DFT results

Within rev-vdW-DF2, Si-terminated TaSi2(10-12) with subsurface interstitial F (the most weakly bound atom of an adsorbed layer of 4.9 F atoms/nm² (5 per cell), with the others left on the surface, most stable site up to 2.15 Å deep) (remark: this method missed its lab check on pure metals; a host atom moved far off its site) is found to have a relative energy (on-surface fluorine taken as zero) of 3.32 eV.

interstitially dissolved F in the subsurface region of RuAl(110) terminated by Al and Ru (the most weakly bound atom of an adsorbed layer of 5.3 F atoms/nm² (4 per cell), with the others left on the surface, most stable site up to 2.15 Å deep) was studied in RPBE on rescaled rev-vdW-DF2 geometries (remark: the same calculation in rev-vdW-DF2 missed its lab check on pure metals), where its relative energy (on-surface fluorine taken as zero) equals 4.18 eV.

subsurface F_i in Mo(111) (the most weakly bound atom of an adsorbed layer of 9.7 F atoms/nm² (5 per cell), with the others left on the surface, most stable site 2.15 to 4.3 Å deep) was studied in BEEF-vdW on rescaled rev-vdW-DF2 geometries (remark: the same calculation in rev-vdW-DF2 missed its lab check on pure metals; metastable, as a structure with another adatom moved lies lower), where its relative energy (on-surface fluorine taken as zero) equals 4.95 eV.

Si-terminated NiSi2(111) with subsurface interstitial F (the most weakly bound atom of an adsorbed layer of 5.9 F atoms/nm² (3 per cell), with the others left on the surface, most stable site 2.58 to 5.16 Å deep) was studied in r2SCAN+rVV10 on rescaled rev-vdW-DF2 geometries (remark: the same calculation in rev-vdW-DF2 missed its lab check on pure metals), where its relative energy (on-surface fluorine taken as zero) equals 3.82 eV.

subsurface F_i in Cu(111) (the most weakly bound atom of an adsorbed layer of 5.9 F atoms/nm² (3 per cell), with the others left on the surface, most stable site up to 2.15 Å deep) was studied in r2SCAN+rVV10 on rescaled rev-vdW-DF2 geometries (remark: the same calculation in rev-vdW-DF2 missed its lab check on pure metals; a host atom moved far off its site; metastable, as a structure with another adatom moved lies lower), where its relative energy (on-surface fluorine taken as zero) equals 2.45 eV.

interstitially dissolved F in the subsurface region of CoSi2(110) terminated by Co and Si (the most weakly bound atom of an adsorbed layer of 9.9 F atoms/nm² (8 per cell), with the others left on the surface, most stable site 2.15 to 4.3 Å deep) was studied in RPBE on rescaled rev-vdW-DF2 geometries (remark: the same calculation in rev-vdW-DF2 missed its lab check on pure metals; the layer reconstructs the surface, and other reconstructions may be lower; a host atom moved far off its site; reference state: metastable, as a structure with a displaced host atom lies lower), where its relative energy (on-surface fluorine taken as zero) equals 3.18 eV.